WMo2 (Cmcm), (001) surface, 8.9 Å film by LDA -> DOS within ~0.2 eV of E_F 0.920 states/eV per atom
InGa2Sb2Bi(11-20) surface (No. 156), 8.9 Å film by PBE -> ionization potential 4.22 eV
Zr2Ga(100) surface (No. 140), 6.6 Å film by r2SCAN -> DOS within ~0.2 eV of E_F 1.157 states/eV per atom
delta-tungsten mononitride(11-20) surface, 5.7 Å film by PBE (remark: doubtful: it includes the strain energy of another functional's geometry) -> γ_surf 1.67 J/m^2
Al5P2As2Sb(010) surface (No. 44), 8.1 Å film by LAK (remark: doubtful: it includes the strain energy of another functional's geometry) -> γ_surf 0.84 J/m^2
LiCu3 (No. 221) by PBEsol -> ρ 7.166 g/cm^3, average nearest-neighbour interatomic distance 2.530 Å, lattice constant a 3.577 Å, mean bond length at the Li site for 12-fold coordination 2.530 Å, mean bond length at the Cu site for 12-fold coordination 2.530 Å
zinc-blende ZnSe(110) surface (No. 216), 6.1 Å film by HSE06 -> calculated min. direct gap 2.924 eV; vs experiment: bulk ZnSe (cubic, F-43m): band gap 2.67 eV (300 K)
ScIn2Cu3O6(010) surface (No. 12), 4.9 Å film by MACE-MPA-0 (machine-learned potential) -> γ_surf 0.92 J/m^2
Pt8Si3Ge (No. 139) by PBE (remark: doubtful: it includes the strain energy of another functional's geometry) -> formation energy referenced to the I4/mmm phases of Pt2Si and Pt2Ge 5.963 meV/atom
Ga3AlAs4 (No. 38), neutral As_Al center, 32-atom cell by PBEsol -> average displacement of first-nearest-neighbor atoms away from the defect site 0.124 Å, largest displacement magnitude among host-lattice atoms 0.138 Å
Si2CGe (No. 160) by MACE-MPA-0 (machine-learned potential) -> formation energy 0.26 eV per atom
Al5Cu4Ni (No. 12) by PBEsol -> formation energy -0.32 eV per atom